At the RPBE on PBEsol geometries level, Sb on Al's site at the 1/2⟨110⟩ edge dislocation in Al [Fm-3m] (Burgers vector 1/2⟨110⟩, line along ⟨112⟩, glide plane (111), one defect per 9.8 Å of line) (remark: the same calculation in r2SCAN missed its lab check) shows a defect–dislocation binding energy, positive for attraction of 0.56 eV. According to r2SCAN-D4/SMD//B3LYP-D4 with no outer waters, the aqueous conversion of [Hg(NH3)(H2O)5]²⁺ (distorted octahedral, singlet) to [Hg(NH3)(H2O)]²⁺ (linear, singlet) (stoichiometry completed with H₂O(l)) (remark: not checked against measurements) has a Gibbs energy change under standard-state conditions at 25 °C of 21.7 kJ mol⁻¹. At the RPBE//r2SCAN+rVV10 level, the reaction OH(surface) + HBr(g) → Br(surface) + H2O(g) on m-HfO2(-111) with 2.3 terminal and 2.3 bridging OH nm⁻², after Br substitution of 4.6 OH nm⁻² (cell area 1.31 nm²) (remark: not checked against measurements) shows a mean energy change of the reaction on going from zero to this coverage of -0.12 eV and a mean energy of reaction for raising the coverage from 3.1 per nm² to this value of 0.18 eV. According to PBE0-D3(BJ)/SMD//B3LYP-D4, Ge-O bond cleavage in GeH3-OH by HF2⁻ in aqueous solution (associative pathway, 3 additional explicit waters, etchant concentration 1 mol/L) (remark: this method missed its lab check; rough, as its top isn't a saddle) has a Gibbs energy of activation at 25 °C taken as the largest increase from the reactants or any preceding minimum of 57.0 kJ mol⁻¹ and a log10 of the Eyring rate constant per bond (s⁻¹) at 25 °C and 1 M etchant of 2.8.